We ran harmonic transition-state theory on optB88-vdW//rev-vdW-DF2 on CH3OH* → CH3* + OH* on Mo(321) precovered with 7.2 Cl atoms/nm² (A = 1.11 nm²) (remark: the same calculation in rev-vdW-DF2 missed its lab check on clean surfaces' barriers; any barrier to entering the layer is left out) and found that its log10 of the reaction probability per collision from the gas (300 °C, if the layer doesn't block it) is -2.0.

When the reaction Ru(cymene)(tmm)* → Ru(tmm)* + cymene* on Ru(0001) precovered with 3.8 NH per nm² (1.59 nm² cell, cymene: p-cymene, tmm: trimethylenemethane) is calculated with harmonic transition-state theory on rev-vdW-DF2 (remark: this method missed its lab check on clean surfaces' barriers; the path may rise further; any barrier to entering the layer is left out; only an estimate, as no saddle converged; may be too fast, as any rise to the separated fragments isn't counted), the log10 of the reaction probability per collision from the gas (300 °C, if the layer doesn't block it) is -6.1.